| crystal | symmetry | case | functional | farthest excursion of the struck atom (after a recoil of 11.9 eV) [Å] | farthest excursion of the struck atom (after a recoil of 14.3 eV) [Å] | farthest excursion of the struck atom (after a recoil of 17.2 eV) [Å] | farthest excursion of the struck atom (after a recoil of 20.6 eV) [Å] | farthest excursion of the struck atom (after a recoil of 24.8 eV) [Å] | farthest excursion of the struck atom (after a recoil of 29.7 eV) [Å] |
|---|---|---|---|---|---|---|---|---|---|
| GaN | P63mc | recoiling Ga atom, wurtzite structure, bonded to 4 N, 192-atom cell at 0 K, kicked along [-0.73 1 -0.27 -0.28], 43° from pointing at a bonded neighbour, on a line that passes 1.0 Å from the N atom 3.6 Å ahead | r2SCAN molecular dynamics | 1.81 | 2.03 | 2.26 | 2.47 | 2.68 | 2.87 |